Simulation summary

Crystal, Space group, System, Method, Remark, Result
a-InZnO (In:Zn = 1:3), -, "O atom (bonded to 1 In and 3 Zn; 3.07 Å from the defect) at an O vacancy (charge 0; the missing O was bonded to 4 Zn; nearest metals Zn at 1.5 Å, Zn at 1.9 Å, Zn at 2.2 Å, Zn at 2.3 Å and Zn at 3.3 Å)", HSE06 on r2SCAN geometries, such values missed their lab check; a learned potential made the glass; includes a lasting rearrangement of the glass, oxygen-17 quadrupolar coupling C_Q -1.02 MHz
α-AlF3(01-12) (CN = 5 site), -, "ligand transfer F* + BCl3 → Cl* + BFCl2, which hands Cl to a top Al atom (originally bonded to 5 F), 1.92 nm² cell", r2SCAN+rVV10, not checked against measurements, "adsorption energy E_ads prior to reaction, with negative values for exothermic adsorption -1.08 eV; final-state energy before desorption, relative to the separated reactants -0.62 eV"
"initially bare Cu(110), after adsorbing 8.4 Cl per nm²", -, 0.72 nm² cell, r2SCAN+rVV10, -, "mean Bader charge of added Cl bonded to 2 Cu -0.51 e; r(Cl-Cu), average bond length for added Cl atoms bonded to 2 Cu 2.259 Å"
a-SiO2 slab with 4.1 surface OH per nm², -, "HfCl4 adsorbed on a full inhibitor layer of acetic acid (bound by AcOH + OH* → C2H3O2* + H2O; 3.4 per nm²), 1.45 nm² cell, gas at 10 Pa", transition-state theory on ωB97M-V//r2SCAN+rVV10, not checked against measurements; one patch of a glass that a learned potential made; the slab has a lower form; with estimated vibrations, "log10(equilibrium coverage) of the molecularly adsorbed species at 250 °C, as a fraction of sites and with reactions neglected -0.2"
"initially bare Si(100), with buckled dimers (p(2×2)), after adding 13.5 F per nm²", -, "one impact of a neutral 25 eV Ar atom, incident along the normal, on a line that passes 1.99 Å from F 0.9 Å above the top and 1.23 Å from F 0.2 Å below the top, slab at 0 K", DFT-r2SCAN, "not checked against measurements; one trajectory, not a mean", reaction energy for initial slab + free projectile → relaxed slab + outgoing species at rest 4.21 eV
amorphous InGaZnO4, -, "Zn atom (bonded to 5 O at 1.94 to 2.24 Å), defect-free, quenched sample 6", DFT-r2SCAN, such values missed their lab check; a learned potential made the glass, ⁶⁷Zn quadrupole coupling constant (C_Q) -19.7 MHz; η (EFG) 0.50
AlN (aluminium nitride), P63mc, "wurtzite structure, in tension along [0001], other stresses relaxed", DFT-r2SCAN, -, strain perpendicular to both the pulling direction and [2-1-10] at 1% axial extension -0.2 %; strain perpendicular to both the pulling direction and [2-1-10] at 2.5% axial extension -0.4 %; strain perpendicular to both the pulling direction and [2-1-10] at 5% axial extension -0.8 %; strain perpendicular to both the pulling direction and [2-1-10] at 7.5% axial extension -1.0 %; strain perpendicular to both the pulling direction and [2-1-10] at 10% axial extension -1.2 %; strain perpendicular to both the pulling direction and [2-1-10] at 12.5% axial extension -1.3 %
reaction Cu(CO)3(g) + e⁻ → Cu(CO)2⁻(g) + CO(g), -, -, r2SCAN-D4//ωB97X-D3(BJ), not checked against measurements, reaction threshold energy from thermochemistry at 0 K 0.06 eV
GaP (gallium monophosphide), -, carbon interstitial, r2SCAN with HSE06 band edges, a lower state may be missing; such peaks were too low in GaN, luminescence band maximum for radiative capture of an electron by the defect with charge +1 0.53 eV
Fe grown pseudomorphically on Ti(0001), -, 2 monolayers, r2SCAN+rVV10, the slab's magnetism may be an artefact, "work function 4.11 eV; nearest-neighbour distance between first-layer atoms and substrate Ti atoms 2.64 Å; absolute Hirshfeld spin moment per atom of the top layer 3.19 μB; top-layer d-band center, εd − EF -1.27 eV"
Ir (iridium), Fm-3m, "freestanding [110]-oriented nanowire, 0.45 nm in diameter,, 3 atoms per repeat", DFT-r2SCAN, "not checked against measurements; the relaxation wasn't fully converged; magnetic here, unlike the bulk, perhaps spuriously", E − E_bulk per atom at 0 K 2.605 eV per atom; excess energy per unit nominal surface area at 0 K 3.27 J/m²
the aqueous cleavage of the Hf-O bond of Hf(OH)3-OHf(OH)3 (a cluster model of HfO2) by H2O2 (keeping its O-O bond), -, "3 further explicit waters, etchant at 1 mol/L, a path on which the metal first binds the new group", ωB97M-V/C-PCM//B3LYP-D4, "this method missed its lab check; the metal has fewer neighbors than in many solids, so may react far more easily than its film; the metal may hold too few waters; ωB97M-V's barriers on metals are below measured ones; forms with a further bridge, which can be much lower, were left out", "free energy of activation ΔG_act (25 °C, max. rise from reactants or any prior minimum) 72.0 kJ/mol; log10 of the Eyring rate constant per bond (s⁻¹) at 25 °C and 1 M etchant 0.2"
non-crystalline In–Ga–Zn oxide with [In]:[Ga]:[Zn] = 1:1:2, -, "O atom (bonded to 1 In and 3 Zn; 2.65 Å from the defect) at interstitial H (charge -1; as a hydroxyl; nearest metals Zn at 2.3 Å, Zn at 2.4 Å, In at 2.5 Å, Zn at 2.8 Å and Zn at 3.1 Å)", DFT-r2SCAN, "such values missed their lab check; a learned potential made the glass; metals trap two of the electrons, and in HSE06 such forms are almost never as stable as charge +1", oxygen-17 quadrupolar coupling C_Q -2.42 MHz; η (EFG) 0.20
cyclo[CH2CH2CH2CHCH] adsorbed on Si-terminated HfSi(210) (axes b < c < a), -, -, optB88-vdW//rev-vdW-DF2, the same calculation in rev-vdW-DF2 missed its lab check on binding energies, "harmonic-oscillator adsorption free energy at 10 Pa, 200 °C 0.26 eV; harmonic-oscillator adsorption free energy at 10 Pa, 300 °C 0.51 eV; harmonic-oscillator adsorption free energy at 10 Pa, 400 °C 0.76 eV"
copper at the coincidence-lattice interface between Ru(0001) and the N-terminated (0001) face of WC-type TaN, -, "substituting on the most compressed Ru site, one solute atom per 1.01 nm², matched at 16:13 surface cells, rotated by 13.9°, TaN strained by 2.2% and 2.2%", DFT-r2SCAN, "not checked against measurements; an idealized interface, with no sites tried inside the TaN", segregation energy relative to a substitutional site in bulk Ru (negative = favorable segregation) -0.72 eV
gas-phase dissociative electron attachment e⁻ + GeH2MeCl → GeH2Cl⁻ + CH3, -, -, B2GP-PLYP-D3(BJ)//ωB97X-D3(BJ), not checked against measurements, reaction threshold energy from thermochemistry at 0 K 1.11 eV
a-Si3N4 with 4.3 NH2 sites and 4.3 NH sites per nm² of surface, -, "Si atom (bonded to 3 Cl and Si, and to N of the surface) of intact adsorbed Si2Cl6, coverage 0.86 per nm²", r2SCAN+rVV10, "one small patch, and a learned potential made the glass; the surface is metastable, as it has a lower form", shortest Si-Cl bond distance 2.06 Å; d_max(Si–Cl) 2.25 Å; internuclear distance of the silicon-silicon bond 2.36 Å; d(Si–N_surf) 1.87 Å; height h above the top non-H atom of the adsorbate-free slab 1.5 Å
Si(CF3) + Cl⁺ + 2e⁻ channel in the electron ionization of gas-phase Si(CF3)Cl, -, -, B2GP-PLYP-D3(BJ)//ωB97X-D3(BJ), not checked against measurements, reaction threshold energy from thermochemistry at 0 K 17.30 eV
"bare NiSi(010), in the setting Pnma, whose b is the shortest axis", -, "Al atom (bonded to 2 C and Cl, and to 2 Ni of the surface) of intact adsorbed AlMe2Cl, coverage 0.89 per nm²", RPBE ΔSCF on r2SCAN+rVV10 geometries, "its lab check passed, but had no case like this; the thin slab distorts; the surface is metastable, as it has a lower form; its calibration, in a metal, may not carry over; at best metastable, as a reacted form is lower", "EB(Al 2p3/2) (EF = 0, calibrated to one experimental line) 73.20 eV"
4H-SiC (P63mc) with P on 2.78% of the C sites (1.3×10²¹ cm⁻³), -, "periodic array of neutral dopants, site beside 4 Si (hexagonal), at the undoped r2SCAN lattice, site symmetry 3m, no spin-orbit coupling", LAK on r2SCAN geometries, "not checked against measurements; another form is close in energy, and other methods may prefer it", "valence-band shift ΔEv relative to the undoped crystal, aligned at the host cores 0.006 eV; spectral weight retained by the valence band edge 97 %; P share of the VB edge 4.9 %; doping-induced conduction band edge shift (aligned at the host cores) -0.171 eV; unfolded weight at the conduction band edge Ec 98 %; P character at the bottom of the conduction band 3.1 %"
interstitial C in an amorphous Al2O3 stack with Mo(110) electrodes on both sides and 6.2 extra O per nm², -, "in the electrode's outer plane at interface 1, 8.9×10¹³ per cm²", DFT-HSE06, one site in one model; not checked against measurements, formation energy at the electrode's Fermi level (against graphite) -0.35 eV
clean RuAl(110), -, "surface Ru atom (bonded to 6 Al and 4 Ru, and to O of the adsorbate; 0.1 Å above the adsorbate-free surface's top heavy atom) beside intact adsorbed iPrOH, coverage 1.00 per nm²", PBEsol ΔSCF on r2SCAN+rVV10 geometries, "its lab check passed, but had no case like this; its calibration, in a metal, may not carry over", "EB(Ru 3d5/2) (EF = 0, calibrated to one experimental line) 278.81 eV"
polar orthorhombic (Pca21) ZrO2 with Mn on 6.25% of the cation sites and compensating vacancies on 3.12% of the O sites, -, "stress-free, one quasi-random Zr30Mn2O62 cell, uniform polarization reversal with oxygen crossing the cation planes, through Pbcm", DFT-r2SCAN, the same calculation in r2SCAN+rVV10 missed its lab check; real films switch at far lower fields, "intrinsic coercive field from the maximum slope of the switching path, forward 14.6 MV/cm; backward intrinsic coercive field (maximum-slope estimate from the switching path) 14.6 MV/cm"
TiN(111) with a mixed O/OH termination (O:OH = 2:1) filling all sites of the next N layer, -, "F atom (bonded to Hf; accepting an H bond from O; one of 3 alike) of intact adsorbed HfF4, coverage 1.08 per nm²", r2SCAN+rVV10, an idealized termination, internuclear distance of the fluorine-hafnium bond 1.94 Å; H···acceptor distance of the hydrogen bond accepted from O 1.60 Å; height h above the top non-H atom of the adsorbate-free slab 2.2 Å